* polar o-HfO2 co-doped on the cation sublattice with Al (6.25%) and W (3.12%), fully relaxed, one Hf29Al2WO64 special quasirandom structure (SQS), single-domain, x_1 along the long axis and x_3 along P, with P referenced to fluorite: HSE (remark: not checked against measurements; uncertain, as one strain is very soft) piezoelectric charge constant d33 -3.6 pm/V, piezoelectric charge constant d31 -14.4 pm/V, piezoelectric charge constant d32 -0.3 pm/V, piezoelectric charge constant d15 -15.9 pm/V, piezoelectric charge constant d24 5.2 pm/V
* polar orthorhombic (Pca21) ZrO2 with Sc on 3.12% of the cation sites and H on 1.56% of the anion sites, fully relaxed, one Zr31ScO63H special quasirandom structure (SQS), single-domain, x_1 along the long axis and x_3 along P, with P referenced to fluorite: HSE (remark: not checked against measurements) piezoelectric charge constant d33 -1.5 pm/V, piezoelectric charge constant d31 -4.1 pm/V, piezoelectric charge constant d32 -2.5 pm/V, piezoelectric charge constant d15 -3.9 pm/V, piezoelectric charge constant d24 6.9 pm/V, substrate-clamped piezoelectric response d33,f along c -3.32 pm/V